Computed values

## HfZr3Si4S4 (I4mm, tetragonal), neutral V_Si center, 24-atom cell, chemical potentials of the pure elements
PBE results
remark: doubtful: it includes the strain energy of another functional's geometry
defect formation energy: 2.1 eV

## ZrTiS4 (P-3m1), neutral S vacancy (next to 3 Zr), 24-atom cell, from the pure elements
PET-OMat-S (machine-learned potential) results
remark: doubtful: it includes the strain energy of another functional's geometry
defect formation energy: 2.9 eV

## Cs3RbPt2Cl12 (P-4m2)
PBE results
remark: doubtful
electron effective mass m*: 1.00 m_0

## TaMo3S4Se4 (P3m1, trigonal)
GFN1-xTB (tight binding) results
remark: doubtful: it relaxed to a cell whose proportions differ from the given one's by over 8%
DOS within ~0.4 eV of E_F: 0.271 states/eV per atom

## MgCd2Hg2S2Te3 (Cm)
LDA results
enthalpy of mixing ΔH_mix from the Cm end members Cd3Hg2S2Te3 and Mg3Hg2S2Te3: -24.99 meV atom⁻¹

## (110)-oriented MoAs surface (I41md, tetragonal), 7.1 Å thick film
PET-OMat-S (machine-learned potential) results
surface formation energy: 1.5 J/m^2

## Hf8BN3O4 (R-3m, rhombohedral)
MACE-MPA-0 (machine-learned potential) results
remark: doubtful: the cell and its end members may not have kept one structure
enthalpy of mixing ΔH_mix from the R-3m end members Hf2BO and Hf2NO: -31.99 meV atom⁻¹

## InAlN2 (Cm, monoclinic), O_N center (next to 3 Al and 1 In), +1% biaxial strain in the (10-10) plane (indexed on the ordered cell), 1 in 16
PBEsol+D3 results
remark: doubtful: it includes the strain energy of another functional's geometry
energy of substitution: -1.1 eV

## (11-20)-oriented InGaN2 surface (R3m, rhombohedral), 10.1 Å thick film
PBE results
ionization energy: 5.2 eV

## (001)-oriented monoclinic ZnWO4 surface, 10.0 Å thick film
LAK results
ionization energy: 8.1 eV

## (100)-oriented AlNO4 surface (P21, monoclinic), 11.6 Å thick film
PW91 results
ionization energy: 7.4 eV

## (11-20)-oriented theta-TaN surface, 8.9 Å thick film
rev-vdW-DF2 results
DOS within ~0.2 eV of E_F: 0.527 states/eV per atom

## Cu2PdSn (P21/m, monoclinic)
MACE-MPA-0 (machine-learned potential) results
shear modulus (VRH average): 30.59 GPa
Hill-averaged Young's modulus: 84.25 GPa
Poisson's ratio from the Hill-averaged bulk and shear moduli: 0.377
longitudinal wave velocity of the polycrystalline aggregate: 4.007 km s⁻¹
transverse sound velocity v_t of the polycrystalline aggregate: 1.780 km s⁻¹
θ_D^el: 241.7 K

## rhombohedral MoS2, two-dimensional crystal, number of layers: 3
r2SCAN results
computed band gap: 1.1 eV

## pyrite-type ZnSe2 (Pa-3)
LDA results
computed min. direct gap: 0.819 eV

## GaInAlN3 (C2/m, monoclinic)
optB88-vdW results
computed band gap: 1.0 eV